With r2SCAN+rVV10, we obtain for Cs₇In₈Sb₈As₃Te [P2₁] a compression modulus of 21 GPa.